Simulation summary

According to r²SCAN, Cu1 Nb2 Si2 (space group Immm) has a bulk modulus of 198 GPa. According to r²SCAN, Al1 As1 Ga2 Se3 (space group P1) has a bulk modulus of 47 GPa. According to r2SCAN+rVV10, Sr9Bi3N2 (space group P4/mmm) has a bulk modulus of 37 GPa. According to r²SCAN, Sb3 Si1 Zr2 (space group P21/m) has a bulk modulus of 95 GPa. At the r2SCAN+rVV10 level, Ag1 Cl6 K2 Rh1 (space group P-3m1) shows a bulk modulus of 17 GPa. At the r²SCAN level, Ru3 Y1 Zr2 (space group P4/mmm) shows a bulk modulus of 164 GPa. At the r²SCAN level, ordered Mg0.25Cd0.25Zn0.5O (space group I-42m) shows a bulk modulus of 131 GPa. At the r2SCAN+D4 level, Al1 Cu1 Ge1 S4 (space group I-4) shows a bulk modulus of 55 GPa.